Calculated properties

A neutral missing indium atom (site 1 of 6) in In3As2Sb (P1) (24-atom cell, from the pure elements) was studied in BLYP (remark: doubtful: it includes the strain energy of another functional's geometry), where its E_form equals 1.34 eV.
Within DFT-PBE, the (100) surface of Si3C2Ge (I-4m2) (9.8 Å film) is found to have a specific surface energy of 0.97 J m⁻².